DFT results

## AuCoO2 (space group P63/mmc)
BLYP+U results
V/N: 11.9 Å3/atom

## KLu2TaO6 (space group C2/m)
PBEsol results
Θ_D (elastic): 285.5 K